DFT results

Q: What does hybrid DFT (HSE06) give for Sc2S in P6_3mc?
A: The density of states within about 0.2 eV of the Fermi level is 0.670 states/eV per atom.

Task: estimate the DFT (r2SCAN) result for Ir2Ni2Ge3Si in Pm (+3% biaxial strain in the (010) plane).
Answer: density of states within about 0.2 eV of the Fermi level 0.368 states/eV per atom, energy relative to the unstrained cell 19.20 meV/atom and mean in-plane stress, positive in tension 6.024 GPa

Task: estimate the rMS-RPBEl result for VSi4C4Sn in Cm.
Answer: density of states within about 0.2 eV of the Fermi level 0.177 states/eV per atom, spin polarisation near the Fermi level -99.35 % and largest spin moment on one atom 0.834 μB

Q: What does optB88-vdW give for Au4Ag2Cd3 in C2/m (-2.4% biaxial strain in the (010) plane)?
A: The density of states within about 0.2 eV of the Fermi level is 0.315 states/eV per atom and the mean in-plane stress, positive in tension is -2.410 GPa.